Calculated properties

With r²SCAN, we obtain for SnGe2O6 [P-31m] an electronic contribution to the dielectric constant from r2SCAN of 4.07.
Calculations on Zn2NH2Br3 [Pc] with r²SCAN yield an electronic contribution to the dielectric constant from r2SCAN of 3.40.
Calculations on Ba2NF [I41/amd] with r²SCAN yield an electronic contribution to the dielectric constant from r2SCAN of 6.26.
With r²SCAN, we obtain for TaAgO3 [R-3c] an electronic contribution to the dielectric constant from r2SCAN of 5.92.